According to r2SCAN, an oxygen dopant on a phosphorus site in B3 AlP (remark: this charge state isn't settled) has a nearest-neighbour distance d_NN of O (neighbour: Al), charge 0 of 1.93 Å, an off-center distance of the O dopant, charge state 0 of 0.57 Å, a nearest-neighbour distance d_NN of O (neighbour: Al), charge -1 of 1.85 Å and an off-center distance of the O dopant, charge state -1 of 0.80 Å.
According to r2SCAN, the oxygen interstitial in monoclinic Al₇BN₈ (Cm) (alloy with an ordered atomic arrangement) (remark: the guest may have taken a host atom's site; this charge state isn't settled) has a nearest-neighbour distance d_NN of O (neighbour: Al), charge +2 of 1.80 Å.
According to HSE06, an oxygen dopant on a nitrogen site in monoclinic YAl₃N₄ (Cm) (chemically ordered alloy, host site 2a with 2 Al/2 Y coordination, d_avg = 1.99 Å) (remark: this charge state isn't settled) has a nearest-neighbour distance d_NN of O (neighbour: Al), charge +1 of 1.87 Å, an off-center distance of the O dopant, charge state +1 of 0.10 Å, a nearest-neighbour distance d_NN of O (neighbour: Al), charge -1 of 1.73 Å and an off-center distance of the O dopant, charge state -1 of 1.47 Å.
According to r2SCAN, interstitial O in zinc-blende AlAs (F-43m) has a nearest-neighbour distance d_NN of O (neighbour: Al), charge 0 of 1.71 Å and a nearest-neighbour distance d_NN of O (neighbour: Al), charge -2 of 1.97 Å.